Computed values

clean GaN(0001)-2×2 with Ga adatoms, reaction C3H8(g) → CH(CH3)2* + H* (dissociative adsorption; CH(CH3)2 goes to the Ga rest atom and H to the Ga adatom) at an adatom and the nearest rest atom (bare Ga and bare Ga), 1.05 nm² cell / RPBE//r²SCAN+rVV10 (remark: not checked against measurements) / adsorption energy prior to reaction, negative for binding: 0.31 eV / reaction energy relative to the separated reactants: 0.79 eV
α-cristobalite SiO2(101) with single silanols (one OH per surface Si) at 4.9 per nm², reaction O-H* + SiH2(NEt2)2 → O-SiH2(NEt2)* + HNEt2 (first ligand exchange), periodic surface cell, 1.63 nm² / ωB97M-V//r²SCAN+rVV10 (remark: not checked against measurements) / adsorption energy prior to reaction, negative for binding: -1.04 eV / energy of the separated products relative to the separated reactants: -1.02 eV / reaction energy from separated reactants to separated products, best site found: -1.09 eV / E(adsorbed products) − E(separated reactants), before desorption: -1.47 eV / ΔE_des of the gaseous product: 0.45 eV
Si(111) surface with all other surface sites capped by H, reaction BH3(g) → BH2* + H* (dissociative adsorption) at two neighbouring top atoms (bare Si and bare Si), periodic surface cell, 1.15 nm² / r²SCAN+rVV10 (remark: not checked against measurements) / adsorption energy prior to reaction, negative for binding: -1.26 eV / reaction energy relative to the separated reactants: -2.31 eV
(100)-(2×1) Si0.5Ge0.5 with one H on each dimer atom, etch step H2O2(g) → H2O (near the surface, with no covalent bond to it) + O (on the site's own Si and its neighbour Ge), with the surface's Si-Ge (the named bond) parted (the first reaction of H2O2 near the Si-Ge dimer bond of (*Ge)(*GeH)(*Si)SiH), one Si at the site coordinated before the step to H at 1.49 Å, Si at 2.36 Å and Ge at 2.40 and 2.45 Å, 1.22 nm² simulation cell / r²SCAN+rVV10 (remark: not checked against measurements; one random arrangement of the alloy) / pre-reaction adsorption energy, negative for a bound state: -0.26 eV / reaction energy from the separated reactants to the product: -4.78 eV